DFT results

Crystal & Symmetry & System & Functional & Result \\
\hline
Au3Cu & Pm-3m & Cr substituting for Au, 8.33% Cr & PBEsol+DMFT & largest persistent d-electron local moment in the paramagnet 4.310 Bohr magnetons; largest instantaneous d-electron local moment 4.395 Bohr magnetons \\
Zr2Ni2Sb & - & film with its surfaces parallel to the (100) planes, approximately 10 Å thick, indexed in the ordered unit cell, with Cu on the outermost Ni sites & PBEsol+DMFT & largest persistent d-electron local moment in the paramagnet 0.035 Bohr magnetons; largest instantaneous d-electron local moment 1.033 Bohr magnetons; effective mass enhancement 1.046 \\